Simulation summary

NbWMoS₆ (space group P3m1, trigonal) (-3% uniaxial strain along [11-20]) was studied in PBEsol+DMFT (remark: doubtful: differences from other cells or methods may come from unequal k-meshes, smearings or other settings), where its ratio of the quasiparticle effective mass to the band mass equals 1.105.

Within PBEsol+DMFT, Ti₃Co₅Al₄ (space group Pmm2, orthorhombic) (+4.5% biaxial strain in the (010) plane) (remark: doubtful: differences from other cells or methods may come from unequal k-meshes, smearings or other settings) is found to have a ratio of the quasiparticle effective mass to the band mass of 1.391.

Ca₂Ni₂O₅ (space group P4/mmm, tetragonal) (+3.6% biaxial strain in the (110) plane) was studied in PBEsol+DMFT (remark: doubtful: differences from other cells or methods may come from unequal k-meshes, smearings or other settings), where its ratio of the quasiparticle effective mass to the band mass equals 3.218.